DFT results

Formula & Space group & Functional & Valence-band spin-splitting energy [meV] & Spin-splitting parameter α of the valence band [eV Å] & Conduction-band spin splitting [meV] & CB spin-splitting coefficient α [eV Å] \\
\hline
KGe₂Cl₅ & I4/mcm & r2SCAN+SOC & 0.00 & 0.00 & 0.00 & 0.00 \\